Calculated properties

| Compound | System | Method | Remark | Result |
|---|---|---|---|---|
| H-terminated Si(001)-(2×1) except at the reaction site | reaction Si2H6(g) → SiH3* + SiH3* (dissociative adsorption; SiH3 goes to the Si atom and SiH3 to the Ge atom) at the two atoms of one dimer (bare Si and bare Ge), 2.36 nm² cell | transition-state theory on HSE06-D3(BJ)//r2SCAN+rVV10 | r2SCAN+rVV10 missed its lab check on barriers | log10 of the reaction rate per free site in s⁻¹ from the gas at 1 Torr and 400 °C 1.7; log10 of the reaction rate per free site in s⁻¹ from the gas at 1 Torr and 600 °C 1.7; log10 of the reaction rate per free site in s⁻¹ from the gas at 1 Torr and 800 °C 1.8; log10 of the reaction rate per free site in s⁻¹ from the gas at 1 Torr and 1000 °C 1.8; base-10 logarithm of the rate constant (s⁻¹) at 400 °C, with the adsorbed state as the initial state 7.6; base-10 logarithm of the rate constant (s⁻¹) at 600 °C, with the adsorbed state as the initial state 8.6 |
| diamond-cubic germanium | point defect Ar(i), with the pure elements as reservoirs | HSE | an unsure finite-size correction; a lower state may be missing; not checked against measurements | formation energy with the Fermi level at midgap 5.26 eV; defect charge state q (E_F at midgap) 0.00 e; energy of formation for net charge 0 with the electron chemical potential at the VBM 5.26 eV |
| amorphous WO3 slab with a surface OH density of 4.1 per nm², modeling the native oxide on tungsten | reaction pyridine → C5H4N* + H* (by C-H scission), 1.46 nm² cell, gas at 10 Pa | transition-state theory on optB88-vdW//r2SCAN+rVV10 | r2SCAN+rVV10 missed its lab check on sticking probabilities; a lower path may exist; one patch of a glass that a learned potential made; with estimated vibrations | base-10 logarithm of the unimolecular rate constant from the adsorbed state in s⁻¹ at 250 °C -12.0 |
| bare Cu(100) | ordered monolayer of the sulfonic acid C18H38O3S (R-SO3H → RSO3* + ½ H2, R = octadecyl), 4.51 molecules per nm², 2 per cell | BEEF-vdW on rev-vdW-DF2 geometries | not checked against measurements | reaction energy per molecule relative to the uncoated surface and gas-phase molecules (negative = favorable) -2.37 eV; Φ_bare 4.73 eV |
| amorphous InGaZnO4 | O atom (bonded to 2 In and 1 Ga at 1.87 to 2.20 Å), defect-free, quenched sample 8 | LAK on r2SCAN geometries | such values missed their lab check; a learned potential made the glass | C_Q(¹⁷O) 3.76 MHz |
| HfCp(NMe2)3 adsorbed on hydroxylated bixbyite Y2O3(111), with 3.1 bridging OH per nm² | coverage 0.52 per nm², intact | rev-vdW-DF2//r2SCAN+rVV10 | not checked against measurements; a bond of the surface opens | electronic adsorption energy ΔE_ads, exothermic negative -0.94 eV |
| clean RuAl(110) surface | C atom (in CH3; bonded to 3 H, and to 2 Ru of the surface) of reacted SiHMe3 (split into C2H6Si (on Ru), H (on Ru) and CH3 (on Ru)), coverage 1.00 per nm² | r2SCAN on r2SCAN+rVV10 geometries | other products may be lower | net Bader charge of the carbon atom in the ground state -0.30 e; Bader atomic charge q(C) in the core-hole final state, hole charge counted -1.10 e; gain in QTAIM electron population of the adsorbate due to the core hole (exaggerates the charge transfer) 0.72 |
| HfSiO4 in the amorphous state | reaction Hf-O + H2O → Hf-OH + H-O of one molecule with one Hf-O bond, at one 1.98 Å bond picked as typical, with the attacked Hf bonded to 6 O, and the leaving O to 1 Si and 1 Hf at an angle of 134° to the bond | PBE0-D3(BJ) on r2SCAN+rVV10 geometries | a learned potential made the glass; the attacked bond doesn't fully break | computed transition-state band gap at Γ 6.52 eV; computed Γ-point band gap of the product supercell 6.56 eV |